Within DD-RSH-CAM, V_O in lanthanum yttrium oxide LaY7O12 [C2/c] (on the 8f position with (x, y, z) = (0.13, 0.36, 0.03)) is found to have a trap level E_t − E_v (-1/-2) of 6.46 eV and a trap depth E_c − E_t (-1/-2) of 0.46 eV. Within hybrid DFT (HSE06), a vacancy of O next to a vacancy of O in bixbyite In2O3 [Ia-3] is found to have a trap level E_t − E_v (+4/+2) of 1.53 eV and a trap depth E_c − E_t (+4/+2) of 1.08 eV.